Relaxed structures from a DFT study of Fe on Al's site in GaAlSb2 (P-4m2)

They can include metastable forms and reference structures, such as a clean host or a free molecule. Learned potentials proposed many of the starting structures, and made any amorphous part.

A periodic cell (Al11FeGa12Sb24, charge -1, atomic moments summing to 3.5 μB), relaxed in r2SCAN+rVV10:
48
Lattice="-4.3383 -8.6766 -6.1288 4.3383 -8.6766 6.1288 -8.6766 4.3383 6.1288" pbc="T T T"
Al -6.48 -6.506 -3.085
Al -2.167 -10.823 -3.045
Fe -2.163 -6.498 -3.044
Sb -2.176 -8.621 -1.562
Sb -2.167 -4.381 -1.557
Sb -2.165 -13.012 -1.529
Sb -6.504 -8.666 -1.523
Sb -6.496 -4.345 -1.527
Ga -0.01 -17.325 0.02
Ga -0.005 -13.051 0.023
Ga -4.313 -8.692 -0.004
Ga -0.04 -8.696 -0.01
Ga -8.658 -4.31 0.011
Ga -4.308 -4.324 -0.009
Ga -0.033 -4.31 -0.004
Sb -4.342 -10.855 1.53
Sb 0.007 -10.859 1.523
Sb -8.682 -6.5 1.52
Sb -4.34 -6.508 1.514
Sb 0 -6.504 1.503
Sb -4.35 -2.163 1.529
Sb 0.002 -2.156 1.534
Sb 0.074 -15.19 1.572
Sb -8.746 -2.171 1.558
Al -6.54 -2.165 3.048
Al -2.161 -10.856 3.065
Al 2.174 -10.863 3.077
Al -6.51 -10.849 3.077
Al -6.508 -6.506 3.063
Al -2.167 -6.503 3.053
Al 2.159 -6.504 3.056
Al -2.174 -2.155 3.069
Sb -6.508 -13.019 4.615
Sb -6.51 -8.674 4.606
Sb -2.166 -8.674 4.588
Sb 2.172 -8.677 4.597
Sb -6.522 -4.333 4.601
Sb -2.175 -4.335 4.597
Sb -6.521 0 4.603
Ga -4.326 -8.71 6.136
Ga 0.001 -8.68 6.124
Ga -4.348 -4.341 6.129
Ga 0 -4.34 6.125
Ga -4.343 0.008 6.123
Sb -4.337 -6.517 7.644
Sb 0.005 -6.511 7.649
Sb -4.338 -2.167 7.649
Al -2.169 -6.504 9.197

A periodic cell (Al11FeGa12Sb24, charge +1), relaxed in r2SCAN+rVV10:
48
Lattice="-4.3383 -8.6766 -6.1288 4.3383 -8.6766 6.1288 -8.6766 4.3383 6.1288" pbc="T T T"
Al -6.455 -6.488 -3.037
Fe -2.16 -6.507 -2.983
Sb -2.184 -8.596 -1.643
Sb -2.2 -4.433 -1.633
Sb -2.143 -13.024 -1.491
Sb -6.513 -8.675 -1.541
Sb -6.543 -4.307 -1.499
Ga -4.33 -13.012 -0.001
Ga -4.337 -8.661 -0.031
Ga -4.347 -4.354 -0.028
Ga -12.978 -4.328 0.033
Ga -8.723 -4.327 0.028
Sb -4.315 -10.832 1.498
Sb -0.004 -10.825 1.519
Sb -8.682 -6.515 1.511
Sb -4.336 -6.511 1.511
Sb -0.018 -6.517 1.525
Sb -4.377 -2.18 1.507
Sb -0.036 -2.194 1.5
Sb 0.208 -15.177 1.672
Sb -8.88 -2.168 1.653
Al -6.492 -10.824 3.044
Al -10.861 -6.537 3.024
Al -2.169 -10.827 3.072
Al -6.511 -6.498 3.051
Al -2.184 -6.512 3.077
Al -6.562 -2.184 3.064
Al -2.202 -2.175 3.057
Sb -6.509 -12.994 4.591
Sb -6.496 -8.669 4.599
Sb -2.186 -8.681 4.639
Sb 2.188 -8.666 4.647
Sb -6.498 -4.345 4.604
Sb -2.159 -4.338 4.601
Sb -6.508 -0.004 4.591
Ga 0 -8.678 6.136
Ga -8.698 -4.317 6.074
Ga -4.324 -4.334 6.124
Ga -8.702 -0.036 6.072
Ga -4.342 -0.014 6.115
Ga -8.629 -8.677 6.16
Ga -4.366 -8.688 6.162
Sb -4.335 -2.171 7.649
Sb -4.31 -6.505 7.657
Sb 0.053 -6.504 7.652
Al -6.492 -6.481 9.167
Al -2.129 -6.507 9.194
Al -6.509 -2.169 9.179

A periodic cell (Al11FeGa12Sb24, charge +1, atomic moments summing to 2.2 μB), relaxed in r2SCAN+rVV10 with forces of up to 0.18 eV/Å left:
48
Lattice="-4.3383 -8.6766 -6.1288 4.3383 -8.6766 6.1288 -8.6766 4.3383 6.1288" pbc="T T T"
Ga -4.336 -8.646 -6.086
Al -6.54 -6.492 -3.063
Fe -2.158 -6.512 -3.048
Sb -2.173 -8.631 -1.606
Sb -2.183 -4.398 -1.606
Sb -2.155 -13.026 -1.503
Sb -6.516 -8.676 -1.548
Sb -6.539 -4.315 -1.507
Ga 0.013 -13.027 0.034
Ga -4.334 -8.673 -0.043
Ga -4.337 -4.357 -0.042
Ga -8.697 -4.318 0.042
Sb -4.332 -10.841 1.503
Sb -0.013 -10.833 1.521
Sb -8.663 -6.521 1.519
Sb -4.339 -6.52 1.504
Sb -0.016 -6.517 1.512
Sb -4.321 -2.178 1.496
Sb -0.006 -2.186 1.502
Sb -8.736 -2.16 1.643
Sb 0.068 -15.169 1.66
Al -10.842 -6.535 3.028
Al -6.476 -2.187 3.049
Al -2.166 -2.179 3.049
Al -6.496 -10.829 3.064
Al -2.181 -10.828 3.065
Al -6.5 -6.516 3.067
Al -2.181 -6.512 3.057
Sb -6.512 -12.985 4.636
Sb -6.496 -8.683 4.635
Sb -2.184 -8.676 4.625
Sb 2.17 -8.654 4.641
Sb -6.489 -4.348 4.606
Sb -2.162 -4.344 4.592
Sb -6.497 -0.007 4.596
Ga -0.012 -8.669 6.133
Ga -8.695 -4.329 6.075
Ga -4.321 -4.336 6.121
Ga -0.001 -4.334 6.117
Ga -8.696 -0.025 6.071
Ga -4.334 -0.019 6.117
Ga -4.341 -8.681 6.173
Sb -4.328 -6.494 7.672
Sb -0.018 -6.496 7.655
Sb -4.329 -2.177 7.657
Al -6.512 -6.473 9.175
Al -2.169 -6.49 9.221
Al -6.513 -2.167 9.167

A periodic cell (Al11FeGa12Sb24, charge +1, atomic moments summing to 3.5 μB), relaxed in r2SCAN+rVV10:
48
Lattice="-4.3383 -8.6766 -6.1288 4.3383 -8.6766 6.1288 -8.6766 4.3383 6.1288" pbc="T T T"
Al -6.502 -6.505 -3.074
Fe -2.173 -6.499 -3.039
Sb -2.169 -13.008 -1.515
Sb -6.508 -8.671 -1.524
Sb -2.17 -8.631 -1.538
Sb -2.17 -4.371 -1.528
Sb -6.514 -4.331 -1.519
Ga -4.336 -8.678 -0.005
Ga -8.679 -4.336 0
Ga -4.341 -4.34 -0.008
Sb -4.332 -10.851 1.519
Sb -0.004 -10.854 1.523
Sb -8.673 -6.509 1.523
Sb -4.344 -6.511 1.528
Sb -0.001 -6.51 1.532
Sb -4.348 -2.164 1.521
Sb -0.013 -2.158 1.525
Sb 0.06 -15.179 1.582
Sb -8.755 -2.173 1.583
Al -10.845 -6.493 3.041
Al -6.502 -10.841 3.057
Al -2.169 -10.842 3.061
Al -6.509 -6.505 3.067
Al -2.176 -6.508 3.062
Al -6.526 -2.176 3.051
Al -2.182 -2.167 3.064
Sb -6.504 -13.01 4.607
Sb -6.505 -8.68 4.609
Sb -2.177 -8.681 4.611
Sb 2.171 -8.677 4.618
Sb -6.506 -4.337 4.61
Sb -2.174 -4.339 4.6
Sb -6.505 -0.001 4.601
Ga -8.668 -13.002 6.126
Ga -8.67 -8.682 6.126
Ga -4.342 -8.688 6.131
Ga -0.004 -8.677 6.12
Ga -8.677 -4.337 6.117
Ga -4.335 -4.335 6.123
Ga -0.006 -4.336 6.116
Ga -8.669 -0.003 6.12
Ga -4.338 -0.004 6.117
Sb 0.006 -6.505 7.646
Sb -4.328 -6.511 7.652
Sb -4.334 -2.169 7.653
Al -6.501 -6.514 9.171
Al -2.159 -6.507 9.19
Al -6.503 -2.165 9.179

A periodic cell (Al11FeGa12Sb24, charge -3, atomic moments summing to 2.2 μB), relaxed in r2SCAN+rVV10 with forces of up to 0.15 eV/Å left:
48
Lattice="-4.3383 -8.6766 -6.1288 4.3383 -8.6766 6.1288 -8.6766 4.3383 6.1288" pbc="T T T"
Al -6.501 -6.51 -3.085
Al -2.169 -10.778 -2.993
Sb -2.14 -8.48 -1.675
Sb -2.155 -4.527 -1.68
Sb -2.176 -13.002 -1.526
Sb -6.476 -8.657 -1.498
Sb -6.475 -4.359 -1.51
Ga -0.023 -17.309 0.04
Ga -0.02 -13.072 0.045
Ga -8.673 -8.656 0.002
Ga -4.213 -8.693 -0.038
Ga -0.09 -8.711 -0.029
Ga -8.634 -4.287 0.043
Ga -4.221 -4.322 -0.043
Ga -0.104 -4.29 -0.033
Sb -4.349 -10.857 1.534
Sb 0.001 -10.875 1.53
Sb -8.682 -6.499 1.547
Sb -4.34 -6.504 1.503
Sb 0.011 -6.497 1.473
Sb -4.323 -2.157 1.529
Sb 0.026 -2.144 1.537
Sb 0.049 -15.194 1.592
Sb -8.751 -2.175 1.623
Al -2.154 -6.499 3.03
Fe -10.868 -2.165 2.95
Al -6.515 -2.152 3.042
Al -6.509 -10.854 3.092
Al -2.166 -10.881 3.07
Al 2.14 -10.907 3.129
Al -6.491 -6.503 3.076
Al 2.137 -6.499 3.066
Al -2.151 -2.129 3.07
Sb -6.506 -13.019 4.638
Sb -6.509 -8.674 4.624
Sb -2.166 -8.671 4.571
Sb 2.169 -8.681 4.591
Sb -6.527 -4.321 4.611
Sb -2.176 -4.33 4.593
Sb -6.531 -0.003 4.624
Ga -0.001 -8.677 6.125
Ga -4.354 -4.35 6.138
Ga -0.008 -4.346 6.14
Ga -4.309 -8.747 6.162
Sb -4.377 -6.526 7.659
Sb -0.033 -6.516 7.664
Sb -4.344 -2.166 7.66
Al -2.206 -6.506 9.215

A periodic cell (Al11FeGa12Sb24, charge -2, atomic moments summing to 2.8 μB), relaxed in r2SCAN+rVV10:
48
Lattice="-4.3383 -8.6766 -6.1288 4.3383 -8.6766 6.1288 -8.6766 4.3383 6.1288" pbc="T T T"
Al -6.478 -6.504 -3.101
Fe -2.167 -6.503 -3.06
Al -2.17 -10.818 -3.023
Sb -2.171 -8.589 -1.604
Sb -2.164 -4.417 -1.607
Sb -2.168 -13.016 -1.528
Sb -6.493 -8.658 -1.519
Sb -6.491 -4.35 -1.527
Ga -0.018 -17.306 0.036
Ga -0.015 -13.078 0.039
Ga -8.677 -8.661 -0.005
Ga -4.275 -8.696 -0.017
Ga -0.066 -8.71 -0.024
Ga -8.647 -4.284 0.027
Ga -4.276 -4.324 -0.03
Ga -0.063 -4.305 -0.022
Sb -4.343 -10.855 1.532
Sb 0.011 -10.867 1.522
Sb -8.684 -6.495 1.524
Sb -4.343 -6.506 1.509
Sb -0.003 -6.506 1.487
Sb -4.334 -2.166 1.526
Sb 0.014 -2.157 1.527
Sb 0.093 -15.194 1.603
Sb -8.765 -2.172 1.601
Al -2.164 -6.501 3.045
Al -6.532 -2.16 3.031
Al -2.157 -10.861 3.066
Al 2.164 -10.866 3.103
Al -6.51 -10.849 3.085
Al -6.507 -6.505 3.067
Al 2.146 -6.501 3.055
Al -2.159 -2.145 3.067
Sb -6.508 -13.016 4.625
Sb -6.513 -8.672 4.614
Sb -2.168 -8.671 4.584
Sb 2.174 -8.668 4.593
Sb -6.525 -4.325 4.601
Sb -2.176 -4.332 4.596
Sb -6.522 -0.003 4.606
Ga 0.003 -8.679 6.122
Ga -4.353 -4.345 6.132
Ga -0.001 -4.344 6.13
Ga -4.322 -8.736 6.152
Sb -4.353 -6.521 7.647
Sb -0.011 -6.514 7.657
Sb -4.339 -2.164 7.651
Al -2.186 -6.501 9.205

A periodic cell (Al11FeGa12Sb24, atomic moments summing to 4.1 μB), relaxed in r2SCAN+rVV10:
48
Lattice="-4.3383 -8.6766 -6.1288 4.3383 -8.6766 6.1288 -8.6766 4.3383 6.1288" pbc="T T T"
Ga -4.332 -8.661 -6.119
Al -6.498 -6.504 -3.067
Fe -2.168 -6.5 -3.04
Sb -2.176 -8.648 -1.558
Sb -2.168 -13.017 -1.519
Sb -6.508 -8.672 -1.528
Sb -2.171 -4.358 -1.549
Sb -6.512 -4.332 -1.521
Ga 0.006 -13.02 0.009
Ga -4.333 -8.683 -0.003
Ga -0.016 -8.682 -0.012
Ga -8.679 -4.335 0.011
Ga -4.333 -4.335 -0.007
Ga -0.007 -4.331 -0.007
Sb -4.334 -10.851 1.518
Sb 0.002 -10.847 1.525
Sb -8.675 -6.513 1.52
Sb -4.336 -6.51 1.516
Sb -0.005 -6.509 1.516
Sb -4.346 -2.167 1.52
Sb -0.006 -2.161 1.524
Sb 0.057 -15.179 1.569
Sb -8.741 -2.173 1.564
Al -6.505 -10.843 3.064
Al -2.167 -10.845 3.067
Al -10.844 -6.505 3.06
Al -6.506 -6.507 3.064
Al -2.173 -6.509 3.065
Al -6.526 -2.173 3.057
Al -2.178 -2.164 3.067
Sb -6.505 -13.011 4.604
Sb -6.503 -8.677 4.603
Sb -2.174 -8.681 4.607
Sb 2.172 -8.669 4.612
Sb -6.511 -4.339 4.602
Sb -2.174 -4.337 4.596
Sb -6.511 0 4.597
Ga -4.34 -8.688 6.142
Ga -0.002 -8.678 6.129
Ga -4.34 -4.337 6.128
Ga -0.006 -4.339 6.123
Ga -4.341 -0.002 6.122
Sb 0.008 -6.507 7.646
Sb -4.337 -2.169 7.649
Sb -4.329 -6.507 7.65
Al -6.5 -6.504 9.192
Al -2.16 -6.505 9.196
Al -6.511 -2.166 9.183

A periodic cell (Al23FeGa24Sb48, charge +1, atomic moments summing to 3.5 μB), relaxed in r2SCAN+rVV10:
96
Lattice="8.6766 0 -12.2576 4.3383 13.0149 -6.1288 8.6766 4.3383 12.2576" pbc="T T T"
Sb 10.843 8.671 -13.788
Sb 10.847 13.014 -13.793
Sb 15.194 13.05 -13.808
Ga 8.676 0.005 -12.258
Ga 13.01 8.68 -12.27
Ga 13.011 13.032 -12.273
Sb 8.736 2.163 -10.71
Sb 8.68 6.507 -10.739
Sb 13.014 6.506 -10.733
Sb 8.674 10.848 -10.743
Sb 13.026 10.849 -10.747
Sb 17.363 15.195 -10.74
Al 6.52 2.172 -9.21
Fe 10.848 2.16 -9.198
Al 10.839 6.496 -9.194
Al 15.187 10.848 -9.196
Al 10.839 10.858 -9.202
Al 15.189 15.182 -9.2
Sb 6.512 4.335 -7.661
Sb 10.852 4.271 -7.692
Sb 6.507 8.676 -7.661
Sb 10.854 8.674 -7.662
Sb 15.189 8.675 -7.659
Sb 6.509 13.018 -7.652
Sb 15.189 13.015 -7.655
Sb 10.853 13.024 -7.649
Ga 8.68 4.346 -6.144
Ga 13.006 4.344 -6.142
Ga 8.673 8.675 -6.139
Ga 13.019 8.674 -6.136
Ga 8.671 13.015 -6.128
Ga 13.02 13.009 -6.13
Ga 17.355 13.013 -6.131
Sb 4.337 2.175 -4.621
Sb 8.683 2.179 -4.615
Sb 4.338 6.508 -4.613
Sb 8.674 6.505 -4.606
Sb 13.017 6.511 -4.61
Sb 4.34 10.848 -4.61
Sb 8.683 10.841 -4.611
Sb 13.021 10.841 -4.61
Sb 17.354 10.846 -4.611
Sb 13.002 15.182 -4.615
Sb 17.344 15.182 -4.609
Al 6.5 2.17 -3.075
Al 6.493 6.506 -3.059
Al 10.846 6.502 -3.07
Al 15.186 6.504 -3.072
Al 10.849 10.842 -3.069
Al 15.188 10.838 -3.065
Al 6.506 10.857 -3.072
Al 15.172 15.183 -3.069
Al 19.517 15.183 -3.075
Sb 2.163 4.325 -1.525
Sb 6.509 4.323 -1.51
Sb 10.851 4.333 -1.529
Sb 15.185 4.344 -1.522
Sb 6.514 8.68 -1.519
Sb 10.855 8.672 -1.531
Sb 15.184 8.665 -1.523
Sb 10.848 13.009 -1.525
Sb 15.181 13.011 -1.53
Ga 4.319 4.339 0.006
Ga 8.684 4.338 -0.002
Ga 13.016 4.335 -0.002
Ga 8.687 8.678 -0.009
Ga 13.017 8.678 -0.003
Ga 17.349 8.675 0.003
Ga 8.677 13.026 -0.007
Ga 13.016 13.018 -0.003
Ga 17.349 13.018 -0.009
Sb 8.682 6.51 1.517
Sb 13.025 6.508 1.513
Sb 8.676 10.847 1.511
Sb 13.015 10.849 1.515
Sb 13.014 15.187 1.516
Sb 4.293 2.158 1.551
Al 6.492 2.166 3.062
Al 6.511 6.506 3.059
Al 10.853 6.508 3.055
Al 10.846 10.849 3.055
Al 15.181 10.846 3.056
Al 10.85 15.187 3.066
Al 15.179 15.188 3.06
Sb 6.505 4.335 4.603
Sb 10.844 4.338 4.598
Sb 10.844 8.676 4.593
Sb 10.846 13.015 4.6
Ga 8.677 4.34 6.123
Ga 13.012 4.341 6.119
Ga 8.679 8.679 6.123
Ga 13.012 8.681 6.117
Ga 13.014 13.017 6.122
Sb 8.677 6.511 7.641
Al 10.842 6.502 9.182
Al 10.842 10.84 9.188

A periodic cell (Al23FeGa24Sb48, charge -1, atomic moments summing to 3.5 μB), relaxed in r2SCAN+rVV10:
96
Lattice="8.6766 0 -12.2576 4.3383 13.0149 -6.1288 8.6766 4.3383 12.2576" pbc="T T T"
Al 10.853 10.851 -15.317
Sb 10.847 8.678 -13.777
Sb 10.859 13.024 -13.781
Sb 15.181 13.071 -13.813
Ga 8.687 13.013 -12.261
Ga 13.048 13.002 -12.268
Ga 8.665 0.033 -12.242
Ga 8.67 4.307 -12.245
Ga 8.679 8.667 -12.245
Ga 13.017 8.669 -12.245
Sb 8.74 2.17 -10.701
Sb 8.687 6.493 -10.729
Sb 13.009 6.493 -10.733
Sb 8.678 10.844 -10.73
Sb 13.015 10.841 -10.726
Sb 17.349 15.183 -10.75
Al 6.54 2.17 -9.216
Fe 10.85 2.168 -9.19
Al 6.515 6.504 -9.189
Al 10.85 6.483 -9.167
Al 10.85 10.84 -9.186
Al 15.183 10.842 -9.184
Al 6.506 10.853 -9.185
Sb 6.519 4.331 -7.652
Sb 10.844 4.281 -7.686
Sb 10.852 13.017 -7.659
Sb 15.186 13.02 -7.652
Sb 6.511 8.677 -7.649
Sb 10.844 8.671 -7.645
Sb 15.183 8.671 -7.646
Sb 6.507 13.017 -7.638
Ga 4.35 4.336 -6.129
Ga 8.708 4.35 -6.14
Ga 12.972 4.356 -6.134
Ga 4.343 8.683 -6.119
Ga 8.678 8.686 -6.114
Ga 13.013 8.677 -6.119
Ga 13.016 13.019 -6.129
Ga 17.355 13.015 -6.128
Ga 8.691 13.054 -6.12
Sb 4.341 2.167 -4.604
Sb 8.682 2.168 -4.62
Sb 4.342 6.507 -4.601
Sb 8.679 6.511 -4.6
Sb 13.014 6.512 -4.593
Sb 17.354 10.847 -4.601
Sb 4.346 10.857 -4.602
Sb 8.671 10.866 -4.606
Sb 13.01 10.851 -4.602
Sb 13.008 15.184 -4.597
Sb 17.355 15.182 -4.6
Al 2.171 2.167 -3.057
Al 6.522 2.171 -3.073
Al 10.848 2.171 -3.073
Al 2.171 6.502 -3.056
Al 6.514 6.515 -3.058
Al 10.844 6.514 -3.055
Al 15.181 6.51 -3.055
Al 15.18 10.849 -3.063
Al 10.837 10.857 -3.06
Al 15.182 15.185 -3.061
Al 6.509 10.873 -3.041
Sb 2.171 4.335 -1.513
Sb 6.513 4.34 -1.529
Sb 10.847 4.336 -1.521
Sb 15.184 4.334 -1.526
Sb 6.506 8.685 -1.518
Sb 10.843 8.684 -1.517
Sb 15.183 8.682 -1.522
Sb 10.828 13.024 -1.519
Sb 15.183 13.016 -1.516
Ga 4.352 4.305 0.01
Ga 8.677 4.335 0.002
Ga 13.017 4.337 0.001
Ga 8.674 8.676 0.011
Ga 13.015 8.675 0.005
Ga 8.637 13 -0.009
Ga 13.002 13.013 -0.003
Sb 8.673 6.504 1.53
Sb 13.02 6.505 1.529
Sb 8.678 10.843 1.536
Sb 13.018 10.847 1.528
Sb 13.012 15.18 1.526
Sb 4.281 2.172 1.556
Al 6.476 2.172 3.047
Al 6.5 6.498 3.069
Al 10.847 6.506 3.066
Al 10.848 10.843 3.072
Al 10.832 15.185 3.057
Sb 6.487 4.331 4.613
Sb 10.843 4.339 4.613
Sb 10.848 8.674 4.613
Sb 10.85 13.018 4.608
Ga 8.662 4.334 6.127
Ga 8.676 8.672 6.137
Sb 8.674 6.502 7.659

A periodic cell (Al23FeGa24Sb48, atomic moments summing to 4.1 μB), relaxed in r2SCAN+rVV10:
96
Lattice="8.6766 0 -12.2576 4.3383 13.0149 -6.1288 8.6766 4.3383 12.2576" pbc="T T T"
Al 10.844 10.848 -15.32
Sb 10.848 8.678 -13.779
Sb 10.851 13.017 -13.781
Sb 15.184 13.057 -13.81
Ga 8.68 8.672 -12.253
Ga 13.016 8.674 -12.253
Ga 13.026 13.013 -12.265
Ga 8.68 0.007 -12.246
Ga 8.68 4.328 -12.248
Sb 8.725 2.168 -10.705
Sb 8.679 6.501 -10.731
Sb 13.016 6.502 -10.734
Sb 8.677 10.845 -10.733
Sb 13.015 10.846 -10.733
Sb 17.353 15.184 -10.739
Al 6.524 2.169 -9.199
Fe 10.846 2.17 -9.189
Al 10.848 6.499 -9.187
Al 6.506 10.849 -9.191
Al 10.844 10.842 -9.192
Al 15.184 10.845 -9.192
Sb 6.514 4.338 -7.657
Sb 10.847 4.298 -7.681
Sb 6.509 8.678 -7.651
Sb 15.187 8.676 -7.651
Sb 10.846 13.013 -7.652
Sb 15.185 13.016 -7.652
Sb 10.846 8.673 -7.646
Sb 6.508 13.018 -7.648
Ga 4.342 0 -6.129
Ga 4.345 4.337 -6.132
Ga 8.688 4.337 -6.138
Ga 13.007 4.338 -6.137
Ga 4.342 8.677 -6.125
Ga 8.676 8.679 -6.124
Ga 13.018 8.676 -6.127
Ga 8.677 13.022 -6.119
Ga 13.017 13.016 -6.129
Ga 17.353 13.013 -6.127
Sb 4.339 2.169 -4.605
Sb 8.677 2.168 -4.611
Sb 4.339 6.505 -4.605
Sb 8.681 6.506 -4.608
Sb 13.01 6.506 -4.607
Sb 4.338 10.847 -4.601
Sb 8.676 10.849 -4.6
Sb 13.016 10.847 -4.606
Sb 17.354 10.844 -4.604
Sb 13.01 15.184 -4.604
Sb 17.35 15.182 -4.605
Al 2.17 2.171 -3.061
Al 6.509 2.171 -3.064
Al 10.846 2.169 -3.068
Al 2.17 6.509 -3.062
Al 6.508 6.511 -3.066
Al 10.845 6.508 -3.061
Al 15.181 6.507 -3.063
Al 10.847 10.847 -3.063
Al 15.185 10.848 -3.061
Al 6.507 10.857 -3.057
Al 15.181 15.185 -3.061
Sb 2.172 4.34 -1.519
Sb 6.506 4.342 -1.522
Sb 10.847 4.336 -1.523
Sb 15.187 4.34 -1.518
Sb 6.508 8.679 -1.52
Sb 10.847 8.677 -1.522
Sb 15.186 8.677 -1.521
Sb 10.84 13.018 -1.526
Sb 15.185 13.016 -1.518
Ga 4.339 4.325 0.011
Ga 8.677 4.336 -0.001
Ga 13.016 4.337 0.002
Ga 8.679 8.674 0.002
Ga 13.017 8.673 0.002
Ga 8.666 13.013 -0.008
Ga 13.011 13.014 -0.001
Sb 8.679 6.504 1.524
Sb 13.02 6.505 1.526
Sb 8.674 10.845 1.521
Sb 13.012 10.846 1.521
Sb 13.013 15.182 1.524
Sb 4.291 2.165 1.554
Al 6.492 2.17 3.058
Al 6.509 6.507 3.064
Al 10.849 6.509 3.068
Al 15.183 10.848 3.063
Al 10.844 10.851 3.064
Al 10.844 15.186 3.065
Sb 6.506 4.337 4.603
Sb 10.846 4.34 4.608
Sb 10.848 8.68 4.606
Sb 10.847 13.018 4.609
Ga 8.675 4.337 6.13
Ga 8.68 8.674 6.132
Sb 8.675 6.505 7.655

A periodic cell (Al23FeGa24Sb48, charge -2, atomic moments summing to 2.8 μB), relaxed in r2SCAN+rVV10:
96
Lattice="8.6766 0 -12.2576 4.3383 13.0149 -6.1288 8.6766 4.3383 12.2576" pbc="T T T"
Al 10.867 10.85 -15.316
Sb 15.181 13.093 -13.858
Sb 10.85 8.676 -13.772
Sb 10.865 13.024 -13.781
Ga 8.697 13.014 -12.262
Ga 13.076 12.995 -12.286
Ga 8.664 0.056 -12.224
Ga 8.666 4.277 -12.22
Ga 8.68 8.662 -12.239
Ga 13.02 8.66 -12.237
Sb 17.349 15.176 -10.76
Sb 8.761 2.165 -10.657
Sb 8.693 6.489 -10.727
Sb 12.997 6.482 -10.735
Sb 8.677 10.845 -10.729
Sb 13.011 10.84 -10.731
Al 6.536 2.167 -9.231
Fe 10.849 2.167 -9.191
Al 6.523 6.501 -9.187
Al 10.853 10.847 -9.188
Al 15.184 10.832 -9.193
Al 6.508 10.856 -9.178
Al 10.849 6.483 -9.146
Sb 6.526 4.326 -7.652
Sb 10.843 4.258 -7.726
Sb 10.847 13.016 -7.66
Sb 15.19 13.013 -7.659
Sb 6.514 8.675 -7.645
Sb 10.841 8.686 -7.649
Sb 15.178 8.666 -7.645
Sb 6.509 13.015 -7.63
Ga 8.737 4.353 -6.157
Ga 12.948 4.35 -6.154
Ga 4.359 4.332 -6.131
Ga 4.345 8.685 -6.112
Ga 8.683 8.687 -6.107
Ga 13.005 8.674 -6.116
Ga 13.016 13.021 -6.139
Ga 17.358 13.011 -6.13
Ga 8.695 13.078 -6.102
Sb 4.344 2.166 -4.599
Sb 8.68 2.166 -4.633
Sb 4.342 6.503 -4.601
Sb 8.669 6.509 -4.601
Sb 13.021 6.503 -4.595
Sb 17.358 10.844 -4.597
Sb 4.357 10.859 -4.603
Sb 8.662 10.867 -4.609
Sb 13.007 10.855 -4.605
Sb 13.026 15.183 -4.601
Sb 17.37 15.183 -4.603
Al 6.532 2.167 -3.074
Al 10.845 2.166 -3.088
Al 6.515 6.506 -3.056
Al 10.843 6.515 -3.066
Al 15.18 6.511 -3.05
Al 15.176 10.85 -3.064
Al 10.828 10.86 -3.064
Al 15.195 15.183 -3.064
Al 2.175 2.165 -3.047
Al 2.176 6.494 -3.046
Al 6.513 10.87 -3.022
Sb 2.169 4.333 -1.502
Sb 6.509 4.334 -1.532
Sb 10.85 4.333 -1.532
Sb 15.191 4.326 -1.528
Sb 6.502 8.671 -1.521
Sb 10.837 8.684 -1.52
Sb 15.189 8.687 -1.52
Sb 10.825 13.028 -1.521
Sb 15.185 13.016 -1.514
Ga 4.356 4.274 0.025
Ga 8.679 4.331 -0.008
Ga 13.02 4.339 -0.008
Ga 8.667 8.673 0.011
Ga 13.013 8.671 -0.001
Ga 8.61 12.993 -0.03
Ga 12.995 13.009 -0.008
Sb 8.664 6.498 1.529
Sb 13.006 6.503 1.53
Sb 8.685 10.843 1.533
Sb 13.022 10.842 1.529
Sb 13.015 15.177 1.527
Sb 4.256 2.169 1.596
Al 6.48 2.167 3.022
Al 10.825 15.181 3.05
Al 6.486 6.49 3.067
Al 10.836 6.5 3.067
Al 10.85 10.836 3.072
Sb 6.485 4.321 4.609
Sb 10.848 4.334 4.617
Sb 10.851 8.668 4.618
Sb 10.854 13.015 4.607
Ga 8.656 4.331 6.123
Ga 8.673 8.667 6.138
Sb 8.679 6.497 7.664

A periodic cell (Al11FeGa12Sb24, charge +1, net moment 4 μB), relaxed in HSE06:
48
Lattice="-4.3383 -8.6766 -6.1288 4.3383 -8.6766 6.1288 -8.6766 4.3383 6.1288" pbc="T T T"
Al -6.512 -6.506 -3.084
Fe -2.169 -6.5 -3.049
Sb -2.169 -13.007 -1.524
Sb -6.509 -8.667 -1.53
Sb -2.173 -8.658 -1.515
Sb -6.515 -4.341 -1.527
Sb -2.172 -4.345 -1.506
Ga -4.346 -8.679 0
Ga -8.676 -4.33 -0.004
Ga -4.349 -4.335 -0.003
Sb -4.334 -10.855 1.529
Sb -0.006 -10.854 1.527
Sb -8.668 -6.505 1.526
Sb -4.344 -6.507 1.532
Sb 0 -6.508 1.539
Sb -4.335 -2.163 1.534
Sb -0.008 -2.152 1.529
Sb 0.03 -15.183 1.572
Sb -8.715 -2.167 1.572
Al -10.842 -6.492 3.036
Al -6.513 -2.173 3.049
Al -6.503 -10.842 3.059
Al -2.168 -10.845 3.063
Al -6.507 -6.506 3.069
Al -2.175 -6.504 3.062
Al -2.171 -2.166 3.067
Sb -6.504 -13.012 4.604
Sb -6.51 -8.681 4.608
Sb -2.172 -8.677 4.601
Sb 2.164 -8.683 4.609
Sb -6.506 -4.335 4.604
Sb -2.173 -4.339 4.601
Sb -6.506 -0.002 4.6
Ga -8.674 -13.004 6.117
Ga -8.677 -8.684 6.123
Ga -4.337 -8.687 6.123
Ga -0.007 -8.679 6.121
Ga -8.673 -4.335 6.122
Ga -4.339 -4.337 6.122
Ga -0.004 -4.336 6.117
Ga -8.667 0 6.124
Ga -4.337 -0.003 6.117
Sb -4.328 -6.516 7.655
Sb -0.006 -6.506 7.651
Sb -4.335 -2.17 7.657
Al -6.502 -6.516 9.163
Al -2.164 -6.509 9.191
Al -6.503 -2.167 9.18
